Calculated properties

Q: What does HSE06 on r²SCAN geometries give for an O atom (bonded to 3 Zn; 2.98 Å from the defect) at interstitial H (charge +1; as a hydroxyl; nearest metals Zn at 2.5 Å, Ga at 2.5 Å, Zn at 2.6 Å, Zn at 2.9 Å and Zn at 3.1 Å) in Ga-Zn-O in the amorphous phase (Ga:Zn at. ratio 1:2) (remark: such values missed their lab check; a learned potential made the glass)?
A: The ¹⁷O quadrupolar coupling constant C_Q is 4.60 MHz.

Q: What does HSE06 on r²SCAN geometries give for an O atom (bonded to 2 Ga and 2 Zn; 3.15 Å from the defect) at an O vacancy with one H 2.9 Å away (charge -1; as H on metal; the missing O was bonded to 1 Ga and 2 Zn; the metals nearest to the vacant site are Ga at 1.5 Å, Zn at 1.7 Å, Zn at 1.8 Å, Zn at 2.7 Å and Ga at 3.3 Å) in amorphous phase of In-Ga-Zn-O with 1:3:6 cation stoichiometry (remark: such values missed their lab check; a learned potential made the glass; metals trap two of the electrons, and in HSE06 such forms are almost never as stable as charge +1)?
A: The ¹⁷O quadrupolar coupling constant C_Q is 2.99 MHz.

Q: What does r²SCAN with semicore states give for an O atom (bonded to 3 Ga at 1.82 to 2.02 Å) in In-Ga-O in the amorphous phase (In:Ga at. ratio 1:5) (undefected host, quenched structure no. 7) (remark: such values missed their lab check; a learned potential made the glass)?
A: The ¹⁷O quadrupolar coupling constant C_Q is 4.80 MHz.

Task: estimate the r²SCAN result for an O atom (bonded to 2 In and 1 Ga; to 2 In and 2 Ga without the defect; 3.22 Å from the defect) at an O vacancy (charge +2; the missing O was bonded to 3 In; nearest metals In at 2.2 Å, In at 2.3 Å, In at 2.4 Å, Ga at 3.6 Å and Ga at 3.8 Å) in In-Ga-O in the amorphous phase (In:Ga at. ratio 3:1) (remark: such values missed their lab check; a learned potential made the glass; includes a lasting rearrangement of the glass).
Answer: ¹⁷O quadrupolar coupling constant C_Q 4.78 MHz and EFG asymmetry parameter η 0.41